Calculated properties

shorted PbZr₀.₅Ti₀.₅O₃-based FeCAP (P4mm phase, (001) orientation) with V(001) electrodes, 16 cation planes thick, ending in (Zr,Ti)O2 below and PbO above, ordered alloy, bcc V strained to fit the film, single domain, polarized away from the top interface, planes counted from the interface that the polarization points away from
functional: r2SCAN+rVV10
remark: not checked against measurements; the electrode is strained by up to 5.3%; an interface reacted
average atoms-in-molecules (AIM) charge per cation in cation layer 13: 1.40 e
average atoms-in-molecules (AIM) charge per cation in cation layer 14: 2.46 e
average atoms-in-molecules (AIM) charge per cation in cation layer 15: 1.39 e
average atoms-in-molecules (AIM) charge per cation in cation layer 16: 1.87 e